Simulation summary

| compound | space group | method | result | measured |
|---|---|---|---|---|
| kalistrontite (potassium strontium sulfate) | - | HSE06 | computed min. direct gap 7.92 eV | - |
| lithium thiogallate | P212121, #19 | HSE06 | computed E_gap 3.99 eV | LiGaS2 (Pna21): band gap 4.15 eV |
| PbB2O3F2 | P31m | r2SCAN | formation energy per atom -2.60 eV/atom | - |
| Al2CrSe4 | I4/m, #87 | r2SCAN | formation energy per atom -0.89 eV/atom | - |